First-principles data

Task: estimate the LDA result for monoclinic CaMgCl₄ in P2/m (remark: doubtful: it includes the strain energy of another functional's geometry).
Answer: energy per atom referenced to the P-3m1 atomic arrangement -12.35 meV atom⁻¹

Q: What does PBE+D3(BJ) give for hexagonal Al₂SeS in P-6m2?
A: The energy per atom referenced to the P-3m1 atomic arrangement is 0.240 meV atom⁻¹.